According to EAM (force field), WPt4Cu3 [#139] has a bulk modulus of 206 GPa.